DFT results

formula	symmetry	system	method	remark	result
am-Ga2O3	-	Ga atom (bonded to 4 O; 3.37 Å from the defect) at interstitial H (charge -1; as H on metal; nearest metals Ga at 1.5 Å, Ga at 2.6 Å, Ga at 3.4 Å, Ga at 3.4 Å and Ga at 3.5 Å)	LAK on r²SCAN geometries	such values missed their lab check; a learned potential made the glass; usually not the lowest form at this charge	C_Q (e²qQ/h) of ⁷¹Ga -23.7 MHz
polar orthorhombic HfO2	#29	C–Y complex (C_{O}–Y_{Hf}), charge 0, spin 1/2, on the O site with 4 Hf at a mean 2.18 Å, about C1 symmetry, nucleus: O with 1 C at 1.44 Å and 4 Hf at 2.16 to 2.74 Å, 1.44 Å from the atom with the most spin	HSE	the electron may be partly the host's own	¹⁷O isotropic hyperfine coupling constant -11.4 MHz; anisotropic part b of the ¹⁷O hyperfine interaction (A∥ = a_iso + 2b) -18.0 MHz; ¹⁷O quadrupolar coupling constant C_Q -7.79 MHz; nuclear quadrupole coupling asymmetry η 0.11; integrated spin magnetization in the atom's Voronoi volume 0.101 electrons; PAW-sphere s spin population of the atom 0.002 electrons
β-phase Si3N4 (0001) surface with areal densities of 6.0 NH2/nm² and 6.0 NH/nm²	-	band of the bend of NH bonded to two Si (the lower in wavenumber of 2 such; one mode per cell) at the reacting site before the step N-HfCl(NH2)2* + NH3 → N-Hf(NH2)3* + HCl (earlier: HfCl4 binds at N-H and loses Cl as HCl, then NH3 replaces the grafted group's Cl with NH2, releasing HCl (twice)), 1.5 nm² surface cell	GGA-PBEsol	such values missed their lab check in r2SCAN+rVV10; less sure, as it couples to atoms that were held	harmonic frequency ω 711 1/cm
Cl_O in low-density a-InGaZnO4 (5.53 g/cm³)	-	site-averaged value	r²SCAN	a learned potential made the glass; not checked against measurements; a lower hop is often missed; one hop doesn't show how mobile it is; the sites that gave a value needn't be typical	smallest single-hop migration energy barrier for Cl at charge +1 0.92 eV
Si dangling bond back-bonded to three Si atoms near the HfO2/Si(001) interface	-	0.7 Å into the Si from interface 2, the lower (001) face of Si against HfO2, total charge 0, reaction: Si-H + H′2 → Si-H′ + HH′	HISS + transition-state theory with a kT/h prefactor	one path at one site in one model; the same calculation in HSE06 missed its lab check	log10 of the zero-point-energy-corrected forward reaction frequency in Hz (s⁻¹) at 125 °C -9.7; log10 of the zero-point-energy-corrected forward reaction frequency in Hz (s⁻¹) at 400 °C -0.2; common logarithm of the zero-point-corrected back-reaction rate in s⁻¹ at 125 °C -4.4; common logarithm of the zero-point-corrected back-reaction rate in s⁻¹ at 400 °C 2.9
zincblende SiC	-	Re incorporated on the C sublattice (Re_{C}), 1 × 10²⁰ defects per cm³ in the +1 charge state, 2 unpaired spins each, rhenium displaced from the lattice site on relaxation, excluding scattering by free carriers	r²SCAN + T-matrix and Boltzmann transport	this method missed its lab check on dopants that give free carriers; the defect's scattering is probably a little low; leaves out scattering by the defect's spin or reorientation	loss of lattice thermal conductivity (LTC) at 300 K 73 %; 300 K thermal resistivity rise due to defects 5.4 m K/kW
Al migration along the Σ5 (310)[001] symmetric tilt grain boundary in fcc Ir	-	-	GGA-PBEsol	the same calculation in r2SCAN missed its lab check	segregation energy from the Ir lattice interior, most stable bulk site as reference (negative = stable segregation) -0.23 eV
gas-phase dissociation NiCl2(tmeda)⁺ → NiCl2⁺ + tmeda	-	tmeda: tetramethylethylenediamine	ωB97M-V//ωB97X-D3(BJ)	not checked against measurements; a ground state's spin is unsure; spin-contaminated	ΔE_diss(0 K) 5.34 eV
hydroxylated wurtzite ZnO(0001) (5.6 bridging OH/nm²)	-	C atom (in C4H9O; bonded to 3 H and C; one of 3 alike) of the adsorbed product of the step OH* + tBuOH → OtBu* + H2O, surface concentration Γ = 0.92 nm⁻²	r²SCAN on r²SCAN+rVV10 geometries	the slab has an unscreened polarization field; the product may have lower forms	ground-state Bader charge of C 0.02 e; q_Bader(C) with the core hole (hole charge included) -1.12 e; core-hole-induced increase in the adsorbate's Bader electron count (overestimates CT) 0.14; range of initial-state C 1s core-level shifts among like atoms (max − min) 0.05 eV
(CH3)3CNH2(ads) on F-precovered Mo(110) with an F areal density of 10.7 × 10^14 cm⁻²	-	supercell area of 1.12 nm²	RPBE//rev-vdW-DF2	the same calculation in rev-vdW-DF2 missed its lab check on clean surfaces; the layer rearranges into a higher form than its reference, and a lower one may exist; the layer has a lower arrangement that the search missed	adsorption energy, with more negative values meaning stronger binding -0.59 eV; change in adsorption energy relative to the clean surface (positive = weaker binding) -0.23 eV
(101) face of α-cristobalite (SiO2) bearing 4.9 single silanols (≡Si–OH) per square nanometre	-	reaction O-AlMe(OiPr)* + H2 → O-AlH(OiPr)* + CH4 (co-reactant's ligand exchange; following O-H* + AlMe2(OiPr) → O-AlMe(OiPr)* + CH4; the grafted Al is bonded to one O and one OH of the surface), cell area 1.63 nm²	HSE06-D3(BJ)//r²SCAN+rVV10	-	E_LUMO − E_vac of the slab after reaction, with any gaseous byproduct removed -1.31 eV
m-ZrO2	-	C–Si complex (C_{O}–Si_{Zr}), charge +3, at a 3-fold site of O, C1 symmetry, local vibrational mode: the 3rd highest of 3	r²SCAN	its lab check passed, but had no case like this; may lie within the host's longitudinal optical band	change in harmonic wavenumber when the defect's carbon-12 atom is replaced by carbon-13 -2.0 1/cm
wurtzite GaN	-	In–Mg complex (In_{Ga}–Mg_{Ga}), charge -1, Cs symmetry, local vibrational mode: the 3rd highest of 3, in a phonon gap	r²SCAN	its lab check passed, but had no case like this	change in harmonic vibrational wavenumber when magnesium-26 replaces magnesium-24 in the defect center -5.2 1/cm
non-crystalline In–Ga–Zn oxide with [In]:[Ga]:[Zn] = 1:1:4	-	O atom (bonded to 1 In, 1 Ga and 1 Zn; 3.91 Å from the defect) at interstitial H (charge -1; as a hydroxyl; nearest metals Zn at 2.5 Å, In at 2.6 Å, Zn at 2.9 Å, In at 2.9 Å and Zn at 3.4 Å)	r²SCAN	not checked against measurements; a learned potential made the glass; metals trap two of the electrons, and in HSE06 such forms are almost never as stable as charge +1; includes a lasting rearrangement of the glass; without the cell's charged background, about 0.2 eV higher per unit of positive charge; with the core hole its sign may differ	initial-state O 1s binding energy relative to the average for oxygen in the defect-free film -0.42 eV; initial-state ΔBE(O 1s) vs. the same atom without the defect 0.04 eV
cubic Sc2O3	#206	La–vacancy complex (La_{Sc}–V_{Sc}), in the lowest-energy configuration along its migration path	GGA-PBEsol	a rival form or path lies close; not checked against measurements	lowest diagonal component of the elastic dipole tensor in its principal axes, for charge state -3 and a Fermi level at the valence band edge (positive if it swells the crystal) 18.6 eV; intermediate principal value of the force dipole tensor (elastic dipole, positive for dilation of the crystal) in the -3 charge state, E_F at the valence band top 28.8 eV; largest principal value of the elastic dipole tensor in charge state -3 with the Fermi level at the VBM (positive for lattice expansion) 30.3 eV
V_Ga near the interface of SiO2 on the polar faces of GaN	-	1.2-Å depth in GaN relative to interface 2, (000-1) (N-polar) GaN face adjoining SiO2, bonded to 4 N atoms	TASK	one site in one model; includes a wider rearrangement of the stack; not converged with the cell's size; the same calculation in HSE06 missed its lab check	trap energy E_T − E_V for the +3/+2 transition, with respect to the GaN valence band 0.29 eV; trap energy E_T − E_V for the +2/+1 transition, with respect to the GaN valence band 0.77 eV; trap energy E_T − E_V for the +1/0 transition, with respect to the GaN valence band 1.33 eV